Ba2SrCr2O8 (barium strontium chromium oxide) (space group P1, #1); r²SCAN+U; shortest Cr–O bond length: 1.68 angstrom; shortest Sr–O bond length: 2.57 angstrom; shortest Ba–O bond length: 2.60 angstrom
A15 SnZr3; DFT (r2SCAN); average self-force constant of Zr: 98 N/m; average self-force constant of Sn: 110 N/m
LaAlTe3 (lanthanum aluminum telluride) (space group C2/m, #12), T = 300 K; r²SCAN+rVV10; wavenumber below which modes carry 50% of the heat in a polycrystal with 100 nm grains: 41 cm-1; wavenumber below which modes carry 90% of the heat in a polycrystal with 100 nm grains: 106 cm-1
Mg4Se3S (space group Pmn2_1, #31), T = 300 K; r²SCAN+rVV10; κL along a in a single 100 nm grain: 5.2 W/(m K); intragrain lattice thermal conductivity along b for a grain size of 100 nm: 5.0 W/(m K); lattice thermal conductivity κL of an individual 100 nm crystallite along the c axis: 6.4 W/(m K)
Ga2Ba2SiO7 (space group P2_1, #4); DFT (r2SCAN); centre of the most intense infrared absorption band: 982 cm-1; IIR of the strongest band: 724 km/mol; total infrared intensity: 7076 km/mol; highest polar LO phonon frequency: 1021 cm-1
TlTbTe2 (thallium terbium telluride) (space group R-3m, #166); r²SCAN+rVV10; rms atomic displacement of thallium per Cartesian direction at 298 K: 0.150 angstrom; rms atomic displacement of terbium per Cartesian direction at 298 K: 0.100 angstrom; rms atomic displacement of tellurium per Cartesian direction at 298 K: 0.101 angstrom
KAg2PS4 (space group I-42m); DFT (r2SCAN); high-frequency edge of the phonon DOS: 546 cm-1; frequency of the highest longitudinal optical (LO) mode at the Γ point: 546 cm-1; mean phonon frequency: 197 cm-1; Debye temperature from the mean phonon frequency: 379 K; widest phononic band gap: 113 cm-1; zero-point energy: 36.7 meV/atom
BaTeSe (space group Cc, #9); r²SCAN+rVV10; average self-force constant of Ba: 63 N/m; average self-force constant of Te: 80 N/m; average self-force constant of Se: 62 N/m